DFT results

[r2SCAN on HSE06 geometries] wurtzite GaN (space group P63mc), N on Ga's site, charge -1, spin 1/2, about Cs symmetry, nucleus: Ga with 4 N at 1.91 to 1.98 Å, 3.0 Å from the atom with the most spin, mean of 2 alike: ⁶⁹Ga nuclear quadrupole coupling eQV_zz/h = 14.9 MHz, net unpaired spin inside the atomic Voronoi polyhedron = 0.011 electrons